formula & symmetry & functional & reflectivity at 450 nm [%] & reflectivity at 550 nm [%] & reflectivity at 633 nm [%] & reflectivity at 650 nm [%] \\
\hline
Zr-Ni compound ZrNi$_{2}$ & #63 & r2SCAN & 60 & 58 & 61 & 62 \\
cobalt zinc carbide (Co$_{2}$ZnC) & #160 & r2SCAN & 43 & 50 & 49 & 49 \\